- Y₂Sc₂As₃S (space group Cmmm, orthorhombic): LDA (remark: doubtful: it includes the strain energy of another functional's geometry) formation energy referenced to the Cmmm phases of Sc₄As₃S and Y₄As₃S 55.47 meV/atom